First-principles data

Task: estimate the r2SCAN+U result for inverse spinel NiFe2O4 (space group Imma) (remark: in the model cell's axes, which needn't be the real crystal's).
Answer: elastic constant C11 319 GPa, elastic constant C12 128 GPa, elastic constant C13 151 GPa, elastic constant C33 272 GPa, elastic constant C44 85.3 GPa and elastic constant C66 60.5 GPa

Q: What does DFT (PBE) give for iron(III) oxychloride (space group Pmmn) (remark: from a calculation that gave no moduli)?
A: The elastic constant C11 is 105 GPa, the elastic constant C12 is 44.1 GPa, the elastic constant C13 is 1.3 GPa, the elastic constant C33 is 3.2 GPa, the elastic constant C44 is 0.3 GPa and the elastic constant C66 is 40.9 GPa.

Q: What does vdW-DF2 give for α-trimagnesium dibismuthide (space group P-3m1) (remark: from a calculation that gave no moduli)?
A: The elastic constant C11 is 48.9 GPa, the elastic constant C12 is 25.5 GPa, the elastic constant C13 is 12.1 GPa, the elastic constant C33 is 54.8 GPa, the elastic constant C44 is 3.0 GPa and the elastic constant C66 is 11.7 GPa.

Task: estimate the rVV10 result for Pb3Bi2S6 (space group Cmcm) (remark: from a calculation that gave no moduli).
Answer: elastic constant C11 93.2 GPa, elastic constant C12 41.9 GPa, elastic constant C13 33.2 GPa, elastic constant C33 84.9 GPa, elastic constant C44 -0.1 GPa and elastic constant C66 36.1 GPa